## Fm-3m Al(110) on Fd-3m CoAl2O4(110)
r²SCAN+rVV10 results
remark: this method failed a lab check: work of separation
separation work: 1.70 J/m²

## InGaP2 (112) [zincblende (110)]/CuAlS2 (101) interface, coincidence cell 2
r²SCAN+rVV10 results
separation work: 0.954 J/m²
shortest film–substrate distance: 2.18 Å
interface dipole potential step ΔV: -0.132 eV